Calculated properties

* KNbO3 [P4mm], Cs substituting for K, 1 in 8: DFT-r2SCAN lattice constant a 3.982 Å, lattice constant c 4.186 Å, mean distance from the doped site to its 12 nearest neighbours 2.924 Å, change in volume per atom 2.227 %
* MgAg<sub>2</sub>SiSSe<sub>3</sub> [Cm, No. 8]: DFT-HSE06 calculated widest gap near the Fermi level 1.895 eV, calculated gap between filled and empty levels 1.895 eV
* Nb<sub>2</sub>Pt<sub>2</sub>S<sub>7</sub>Br [Cm, No. 8], close pair: MS-PBEl (remark: doubtful: the average over energy may be far from the value at the Fermi level itself, and can even change the other way) density of states within about 0.4 eV of the Fermi level 0.371 states/eV per atom
* InAl5As6 [C2]: DFT (LDA) hole mass (harmonic mean over directions) 0.206 m_e
* Ga<sub>2</sub>AlB<sub>2</sub>As<sub>5</sub> [Cm, No. 8], (010) slab, 7.4 Å film: DFT-HSE06 ionization potential 5.55 eV
* CaMgAuIn, (110) film, about 12 Å thick (on the ordered crystal's own axes): optB88-vdW density of states within about 0.2 eV of the Fermi level 0.553 states/eV per atom
* aluminum hafnium zirconium carbide Al<sub>4</sub>Hf<sub>2</sub>ZrC<sub>6</sub> [R-3m, No. 166], neutral H at an interstitial site, 52-atom cell, from the pure elements: DFT-r2SCAN defect formation energy -0.12 eV
* strontium calcium copper arsenide SrCaCu<sub>2</sub>As<sub>2</sub> [P-3m1, No. 164]: SevenNet-0 (machine-learned potential) shear modulus (Hill average) 24.06 GPa, Young's modulus (Hill average) 63.53 GPa, elastic constant C11 120.9 GPa, elastic constant C12 62.85 GPa, elastic constant C13 36.63 GPa, elastic constant C33 61.82 GPa
* BSe [R-3m]: r2SCAN+rVV10 calculated smallest direct gap 3.257 eV
* Pd-Ag-Sn compound Pd<sub>12</sub>AgSn<sub>3</sub> [P4/mmm, No. 123]: MS0 density of states within about 0.4 eV of the Fermi level 0.703 states/eV per atom
* magnesium yttrium silicide Mg<sub>2</sub>YSi<sub>2</sub> [P4/mmm, No. 123], neutral Mg-site vacancy (site 2 of 2), 30-atom cell, from the pure elements: DFT-HSE06 (remark: doubtful: it includes the strain energy of another functional's geometry) defect formation energy 0.89 eV
* Fe-Rh-Ni compound FeRhNi<sub>2</sub> [I4/mmm, No. 139], (100) slab, 7.1 Å film: DFT-HSE06 net moment 1.52 μB per atom
* zirconium titanium carbide Zr<sub>2</sub>Ti<sub>2</sub>C<sub>3</sub> [C2/m, No. 12], (001) slab, 10.5 Å film: WC work function 2.68 eV
* LaRu2GeSi [I4mm], (100) surface, 8.5 Å film: DFT-HSE06 density of states within about 0.2 eV of the Fermi level 0.643 states/eV per atom
* Nb-Pt-Al compound Nb<sub>6</sub>PtAl [Pm-3, No. 200], Sn substitutional on Al, 1 in 4: DFT-HSE06 substitution energy 0.27 eV
* WGe2 [I4/mmm], (101) surface, 9.2 Å film: DFT-HSE06 work function 4.85 eV
* magnesium zinc oxide MgZnO<sub>2</sub> [C222, No. 21], neutral Zn-site vacancy (site 1 of 2), 24-atom cell, from the pure elements: DFT-PBEsol defect formation energy 5.97 eV
* Ni-Cu-Al compound Ni<sub>2</sub>Cu<sub>3</sub>Al<sub>3</sub> [P-62m, No. 189]: DFT-PBEsol volume 12.3 Å³ per atom
* RhNiCu2 [I-4m2]: DFT-r2SCAN lattice constant a 3.663 Å, lattice constant c 7.117 Å
* calcium tin selenide CaSn<sub>4</sub>Se<sub>6</sub>, film with its surfaces parallel to the (100) planes, about 9 Å thick (on the ordered crystal's own axes), with Te for the outermost Se: DFT-HSE06 density of states within about 0.2 eV of the Fermi level 0.249 states/eV per atom
* BaAgZn2 [R3m], (11-20) surface, 11.2 Å film: MGGAC work function 3.00 eV
* TlCdFBr<sub>2</sub> [P2<sub>1</sub>/m, No. 11], free-standing 2D crystal, 2 layers: DFT (LDA) ionization potential 6.49 eV
* La-Ru-Sn compound La<sub>4</sub>RuSn [C2/c, No. 15], Ca substitutional on La (next to 8 La, 2 Ru and 2 Sn), 1 in 16: DFT-PBEsol (remark: doubtful: the cells may differ in a second way, such as a distortion that only some of them made, so their differences needn't come from the stated change) substitution energy 0.12 eV
* Mg-Pt-Ni compound Mg<sub>5</sub>Pt<sub>6</sub>Ni [Immm, No. 71], neutral B at an interstitial site, 36-atom cell: DFT-r2SCAN density of states within about 0.4 eV of the Fermi level 0.381 states/eV per atom